Task: estimate the GGA-PBE result for a Fe dopant on a Ni site (Fe_Ni) (site 3 of 3) in Ni-Cu compound NiCu (space group P-6m2) (Fe doping level: 20%) (remark: doubtful: the cells may be in different spin or electronic states, so their differences needn't come from the stated change).
Answer: DOS near EF (about ±0.4 eV) 0.940 states/eV per atom and total magnetic moment per cell 4.223 μB

Q: What does r²SCAN give for a 2D sheet of NiGaS2BrCl?
A: The DOS near EF (about ±0.4 eV) is 0.321 states/eV per atom, the max. atomic spin moment ms is 0.176 μB and the mixing energy relative to isostructural NiGaS2Br2 and NiGaS2Cl2 sheets is -1.651 meV per atom.

Task: estimate the GGA-PBEsol result for a 2D sheet of HfSnS2Se2.
Answer: DOS near EF (about ±0.4 eV) 0.151 states/eV per atom and mixing energy relative to isostructural HfSSe and SnSSe sheets 43.84 meV per atom

Task: estimate the GGA-PBEsol result for a neutral Ag vacancy (V_Ag) (site 2 of 3) in Ag-Cu-Sn compound Ag3Cu3Sn2 (space group Pm) (periodic cell with 32 atoms).
Answer: DOS near EF (about ±0.4 eV) 0.281 states/eV per atom

Task: estimate the DFT-LDA result for B2 CoFe (space group Pm-3m) (remark: doubtful: the average over energy may be far from the value at the Fermi level itself, and can even change the other way).
Answer: DOS near EF (about ±0.4 eV) 0.972 states/eV per atom and spin polarization around the Fermi energy -50.96 %

Q: What does GGA-PBEsol give for a neutral Ti-on-Sb antisite (Ti_Sb) in A15 Ti3Sb (periodic cell with 32 atoms)?
A: The DOS near EF (about ±0.4 eV) is 1.458 states/eV per atom.

Q: What does GGA-PBEsol give for WGeSi (space group Cmcm)?
A: The DOS near EF (about ±0.4 eV) is 0.198 states/eV per atom.

Q: What does DFT-LDA give for a C dopant on a N site (C_N) (next to 3 Al and 1 Ga) in GaAlNP (space group Pm) (on 1 of 8 sublattice sites)?
A: The DOS near EF (about ±0.4 eV) is 0.101 states/eV per atom.

Q: What does RPBE give for P substituting for S (next to 1 Cu and 3 Zn) in CuZnS2 (space group P3m1) (under +2% of biaxial strain in the (0001) plane, 25% P)?
A: The DOS near EF (about ±0.4 eV) is 0.675 states/eV per atom.

Q: What does DFT-LDA give for Sn3SiGe2 (space group Imm2)?
A: The DOS near EF (about ±0.4 eV) is 0.136 states/eV per atom.

Q: What does GGA-PBE give for a Sr dopant on a Ba site (Sr_Ba) in Ba2TiNbO6 (barium titanium niobium oxide) (space group P4/mmm) (on 1 of 6 sublattice sites)?
A: The DOS near EF (about ±0.4 eV) is 0.213 states/eV per atom.

Task: estimate the WC result for Sr3CuFe2O6 (space group Pmmm).
Answer: DOS near EF (about ±0.4 eV) 0.299 states/eV per atom, spin polarization around the Fermi energy -59.37 % and max. atomic spin moment ms 2.427 μB

Q: What does AM05 give for YRu2Si2 (yttrium ruthenium silicide) (space group I4/mmm)?
A: The DOS near EF (about ±0.4 eV) is 0.508 states/eV per atom.

Task: estimate the optB88-vdW result for Pt5SSe7Te2 (space group Cm).
Answer: DOS near EF (about ±0.4 eV) 0.277 states/eV per atom

Task: estimate the r²SCAN result for ZrRuSi (zirconium ruthenium silicide) (space group P-62m).
Answer: DOS near EF (about ±0.4 eV) 0.424 states/eV per atom

Task: estimate the r²SCAN result for NbW3Se2S6 (space group Pm).
Answer: DOS near EF (about ±0.4 eV) 0.342 states/eV per atom